1. ZnTe (F-43m) with Al on 1.56% of the Zn sites (2.8×10²⁰ cm⁻³), periodic array of neutral dopants, at the undoped r2SCAN+rVV10 lattice, no spin-orbit coupling: r2SCAN meta-GGA (remark: not checked against measurements) host-core-aligned shift of the valence band maximum (VBM) with doping -0.024 eV, retained spectral weight at the valence band maximum (VBM) 98 %, VBM weight on Al 0.1 %, conduction-band shift ΔEc relative to the undoped crystal, aligned at the host cores -0.042 eV, conduction-band-edge spectral weight after doping 96 %, Al-projected weight of the conduction-band edge 2.4 %
2. F-43m GaSb containing 5.5×10²⁰ cm⁻³ of B_Ga defects (3.12% of Ga sites), non-SOC calculation, ordered array of charge-neutral dopants, undoped r2SCAN+rVV10 cell parameters: TASK on r²SCAN geometries (remark: not checked against measurements) host-core-aligned shift of the valence band maximum (VBM) with doping -0.002 eV, retained spectral weight at the valence band maximum (VBM) 98 %, VBM weight on B 0.4 %, conduction-band shift ΔEc relative to the undoped crystal, aligned at the host cores -0.091 eV, conduction-band-edge spectral weight after doping 97 %, B-projected weight of the conduction-band edge 4.0 %
3. InGaZnO4 (R3m) doped with boron to 7.7×10²⁰ atoms/cm³ (6.25% of the zinc sites), Ga/Zn layer-ordered crystal, periodic neutral dopants on Cs sites, pristine r2SCAN cell, no SOC: TASK on r²SCAN geometries (remark: not checked against measurements; another form is close in energy, and other methods may prefer it) host-core-aligned shift of the valence band maximum (VBM) with doping -0.029 eV, retained spectral weight at the valence band maximum (VBM) 79 %, VBM weight on B 0.0 %, conduction-band shift ΔEc relative to the undoped crystal, aligned at the host cores -0.078 eV, conduction-band-edge spectral weight after doping 98 %, B-projected weight of the conduction-band edge 0.3 %
4. InGaZnO4 (R3m) doped with titanium to 4.9×10²⁰ atoms/cm³ (4% of the zinc sites), Ga and Zn on separate crystal planes, periodically arranged neutral dopants, cell fixed to the undoped r2SCAN one, spin-orbit interaction omitted: TASK on r²SCAN geometries (remark: not checked against measurements) host-core-aligned shift of the valence band maximum (VBM) with doping -0.031 eV, retained spectral weight at the valence band maximum (VBM) 83 %, VBM weight on Ti 0.1 %, conduction-band shift ΔEc relative to the undoped crystal, aligned at the host cores -0.051 eV, conduction-band-edge spectral weight after doping 99 %, Ti-projected weight of the conduction-band edge 0.2 %
5. 2H-WSe2 (P63/mmc) with Ru on 4.17% of the W sites (6.7×10²⁰ cm⁻³), bulk layered crystal, periodic array of neutral dopants, at the undoped r2SCAN+rVV10 lattice, site symmetry mm2, no spin-orbit coupling: TASK on r²SCAN+rVV10 geometries (remark: not checked against measurements; another form is close in energy, and other methods may prefer it) host-core-aligned shift of the valence band maximum (VBM) with doping -0.100 eV, retained spectral weight at the valence band maximum (VBM) 84 %, VBM weight on Ru 4.9 %, conduction-band shift ΔEc relative to the undoped crystal, aligned at the host cores 0.011 eV, conduction-band-edge spectral weight after doping 79 %, Ru-projected weight of the conduction-band edge 2.8 %
6. diamond (Fd-3m) with Si on 3.12% of the C sites (5.5×10²¹ cm⁻³), periodic array of neutral dopants, at the undoped r2SCAN lattice, no spin-orbit coupling: HSE06 on r²SCAN geometries (remark: not checked against measurements) host-core-aligned shift of the valence band maximum (VBM) with doping 0.212 eV, retained spectral weight at the valence band maximum (VBM) 91 %, VBM weight on Si 5.7 %, conduction-band shift ΔEc relative to the undoped crystal, aligned at the host cores -0.112 eV, conduction-band-edge spectral weight after doping 95 %, Si-projected weight of the conduction-band edge 9.4 %
7. InGaZnO4 (R3m) with Pb on 11.1% of the Ga sites (1.4×10²¹ cm⁻³), crystal with Ga and Zn in separate layers, periodic array of neutral dopants, at the undoped r2SCAN lattice, no spin-orbit coupling: r2SCAN meta-GGA (remark: not checked against measurements; its carriers are neither clearly free nor bound) host-core-aligned shift of the valence band maximum (VBM) with doping 0.016 eV, retained spectral weight at the valence band maximum (VBM) 95 %, VBM weight on Pb 0.1 %, exchange splitting of the valence band maximum (minority minus majority spin) 0.014 eV
8. germanium (space group Fd-3m) substitutionally doped with zinc to 6.8×10²⁰ atoms/cm³ (1.56 atomic percent), periodic neutral impurities, r2SCAN lattice of the undoped host, spin-orbit coupling neglected, conduction band minimum taken at the L point: LAK on r²SCAN geometries (remark: not checked against measurements) host-core-aligned shift of the valence band maximum (VBM) with doping 0.220 eV, retained spectral weight at the valence band maximum (VBM) 89 %, VBM weight on Zn 4.4 %, conduction-band shift ΔEc relative to the undoped crystal, aligned at the host cores 0.084 eV, conduction-band-edge spectral weight after doping 95 %, Zn-projected weight of the conduction-band edge 0.4 %